Calculated properties

La2PtCuGe4 (space group Amm2); PET-MAD-S 1.6 (machine-learned potential); lowest optical phonon at the zone centre (negative if imaginary): 25.58 cm⁻¹
In6GaAs3Sb4 (space group Cm); PET-MAD-S 1.6+D3(BJ) (machine-learned potential); volume: 30.6 Å³/atom
Sr2Pt3GaSi4 (space group P-4m2), neutral gallium on the silicon site (site 3 of 3), 30-atom cell; r2SCAN; mean outward shift of the defect site's first shell of neighbours: 0.153 Å; largest shift of a host atom: 0.268 Å
Ti3PdNi2 (space group P4/mmm); r²SCAN+rVV10; formation energy: -0.39 eV/atom
CaCo4As2 (space group P42/mnm), (001) slab, 9.0 Å film; r2SCAN; magnetic moment: 0.99 μB/atom
Mo5Ag2 (space group I4/mmm), indium substitutional on silver, 1 in 10; LDA (remark: doubtful: the cells may differ in a second way, such as a distortion that only some of them made, so their differences needn't come from the stated change); density of states within about 0.4 eV of the Fermi level: 0.732 states/eV per atom
SrCuF4 (space group I4/mcm); DD-RSH-CAM (remark: doubtful); calculated widest gap near the Fermi level: 11.10 eV
MgYRh4Sb2 (space group R-3m), (11-20) surface, 4.4 Å film; HSE06; density of states within about 0.2 eV of the Fermi level: 0.210 states/eV per atom
Rh6Al6Si2Ge (space group R-3); PET-MAD-S 1.6 (machine-learned potential); formation energy: -0.82 eV/atom
AgInZrTe3 (space group P21/m), (010) slab, 6.1 Å film; LDA (remark: doubtful: it includes the strain energy of another functional's geometry); surface energy: 0.58 J/m2
MoPt2Si3 (space group Pmc21), copper substitutional on platinum (10-fold site), 1 in 8; r2SCAN; density of states within about 0.4 eV of the Fermi level: 0.242 states/eV per atom
scandium(III) selenide (Sc2Se3) (space group C2/c), yttrium substitutional on scandium (site 1 of 2), 1 in 12; r²SCAN+rVV10 (remark: doubtful: it includes the strain energy of another functional's geometry); substitution energy: -0.44 eV
Pd2Cu3Ga8 (space group Cmmm), (010) slab, 12.3 Å film; optPBE-vdW (remark: doubtful); work function: 4.60 eV
PbZnSeTe (space group P3m1), atomically thin sheet, 1 layer; HSE06+D3 (remark: doubtful); ionization potential: 6.16 eV
Mg2Zn4S5N (space group Cm), close pair; PBEsol; interaction energy of the pair (negative for attraction): 0.031 eV
CaTiIr2Ge (space group I-4m2), neutral iridium-site vacancy, 25-atom cell, from the pure elements; MS0 (remark: doubtful: it includes the strain energy of another functional's geometry); formation energy: 2.31 eV
Nb3Se4 (space group P63/m); PBEsol; density of states within about 0.4 eV of the Fermi level: 0.409 states/eV per atom
ZnTeMoO6 (space group P21212), tantalum substitutional on molybdenum, 1 in 4; r²SCAN+D3(BJ); net spin moment of the cell: 1 μB; largest spin moment on one atom: 0.198 μB
TiIr3 (space group P63/mmc), V substituting for Ti, 1 in 6; PBEsol; substitution energy: 0.64 eV
VTaC2, (100)-oriented slab, about 13 Å thick; PBEsol; lattice constant a: 3.043 Å; lattice constant b: 6.063 Å; mean distance to the nearest neighbour: 2.070 Å; height between the outermost atoms: 10.91 Å
CaSc4Zn5 (space group P4/mmm), (110) slab, 9.5 Å film; r²SCAN+rVV10; density of states within about 0.2 eV of the Fermi level: 0.894 states/eV per atom
Cu4Zn3 (space group R-3), gallium substitutional on zinc, 1 in 12; BEEF-vdW (remark: doubtful: it includes the strain energy of another functional's geometry); substitution energy: -0.06 eV
Ga8N2As3PSb2 (space group C2); HSE06; density: 5.596 g/cm³; mean distance to the nearest neighbour: 2.186 Å; lattice constant a: 7.772 Å; lattice constant b: 10.65 Å; lattice constant c: 7.777 Å; β of the conventional cell: 90.00 °
Sr2CuO3 (space group Immm), Si substituting for Cu, 1 in 5; r2SCAN; substitution energy: -2.64 eV
Cs2SnCl4I2 (space group I4/mmm); PET-OMAD-S (machine-learned potential); formation energy: -1.40 eV/atom
Ba2CaAu (space group R3m); PET-MAD-S 1.6 (machine-learned potential); volume: 47.3 Å³/atom
UCoP2 (space group P4/nmm), (100) slab, 7.3 Å film; optB86b-vdW (remark: doubtful: it includes the strain energy of another functional's geometry); surface energy: 1.84 J/m2
Zr3TaSe8 (space group C2/m), atomically thin sheet, 1 layer; TM; density of states within about 0.2 eV of the Fermi level: 0.321 states/eV per atom
CsHgBrI2 (space group P21/m), (010) slab, 13.4 Å film; r2SCAN; electron affinity: 3.66 eV
ordered In0.5Ga0.5Se0.875Te0.125 (space group Pm); LDA (remark: doubtful: it includes the strain energy of another functional's geometry); formation energy: -0.46 eV/atom
orthorhombic lanthanum yttrium oxide (space group Pnma); SevenNet-0+D3(BJ) (machine-learned potential); volume: 15.3 Å³/atom
Ge3Si (space group P3), neutral Si vacancy (site 1 of 3), 72-atom cell; r2SCAN; mean outward shift of the defect site's first shell of neighbours: -0.208 Å; largest shift of a host atom: 0.226 Å